Simulation summary

| Compound | System | Functional | Remark | Result |
|---|---|---|---|---|
| unimolecular decomposition of BFI(g) to BI(g) and F(g) | - | r2SCAN-D4//ωB97X-D3(BJ) | not checked against measurements | BDE at 0 K 5.99 eV |
| gaseous Zr(NMe2)2(OH) | name: bis(dimethylamido)(hydroxo)zirconium | r2SCAN-D4//ωB97X-D3(BJ) | not checked against measurements | vertical IP 5.59 eV; adiabatic ionisation energy 5.49 eV; electron affinity (vertical) -0.02 eV; adiabatic electron affinity EA_ad 0.12 eV; vertical detachment energy of the anion 0.28 eV |
| HF attack on Si(OH)3-H with Si–H cleavage in water | 3 further explicit waters, etchant at 1 mol/L, associative path | PBE0-D3(BJ)/SMD//B3LYP-D4 | this method missed its lab check; the change with temperature is unreliable | log10 k (Eyring, per bond, k in s⁻¹, 80 °C, 1 M etchant) 1.7 |
| an isolated pair of neutral Al and Nb atoms | lowest electronic state found, classical scattering by the repulsive part of the potential, by centre-of-mass energy | scalar-relativistic Hartree-Fock | not checked against measurements | momentum-transfer cross section at 100 eV 3.86 Å²; momentum-transfer cross section at 300 eV 2.21 Å²; momentum-transfer cross section at 1000 eV 1.05 Å²; momentum-transfer cross section at 3000 eV 0.495 Å² |
| bare, unpassivated (110) RuAl | surface Ru atom (bonded to 6 Al and 4 Ru, and to N of the adsorbate; 0.2 Å above the adsorbate-free surface's top heavy atom) beside intact adsorbed NMe3, coverage 1.00 per nm² | PBEsol ΔSCF on r2SCAN+rVV10 geometries | its lab check passed, but had no case like this | XPS chemical shift of Ru 3d5/2 from the substrate component 0.19 eV |
| gas-phase reaction Nb(NtBu)(OtBu)3 → Nb(NtBu)(OH)(OtBu)2 + Me2C=CH2 | - | PBE0-D3(BJ) | not checked against measurements | ΔH^‡(298 K), single step 237.3 kJ/mol; entropy change from reactants to transition state at 298 K and 1 bar, one step 17 J/(mol K) |
| an isolated pair of neutral Ar and Ru atoms | lowest electronic state found, relative to the separate atoms | scalar-relativistic Hartree-Fock | not checked against measurements | energy relative to the separated atoms at R = 2 Å 3.424 eV; energy relative to the separated atoms at R = 2.2 Å 1.804 eV; energy relative to the separated atoms at R = 2.4 Å 1.016 eV; energy relative to the separated atoms at R = 2.6 Å 0.613 eV; energy relative to the separated atoms at R = 2.8 Å 0.390 eV; energy relative to the separated atoms at R = 3 Å 0.255 eV |
| amorphous HfO2 with 6.7 OH per nm² | reaction O-HfCl3* + H2O → O-HfCl2(OH)* + HCl (co-reactant's ligand exchange; following O-H* + HfCl4 → O-HfCl3* + HCl; the grafted Hf is bonded to one O and one OH of the surface), 1.19 nm² cell | rev-vdW-DF2//r2SCAN+rVV10 | not checked against measurements; one patch of a glass that a learned potential made | adsorption energy of the reactant before it reacts (negative values mean binding) -0.80 eV; energy of the separated products relative to the separated reactants 0.36 eV; energy of reaction from isolated reactants to isolated products, at the best site identified -0.01 eV; reaction energy from separated reactants to adsorbed products, before desorption -0.09 eV; E_des (product) 0.45 eV |